First-principles data

According to r²SCAN, Nb4FeC2 in Cmcm has a principal EFG component Vzz at the Fe site of -3.58 ×10²¹ V/m², a quadrupole asymmetry parameter for iron of 0.43, a principal EFG component Vzz at the C site of -0.35 ×10²¹ V/m² and a quadrupole asymmetry parameter for carbon of 0.10. According to r²SCAN, FrTaTeO6 in P312, #149 has a theoretical E_gap of 2.68 eV.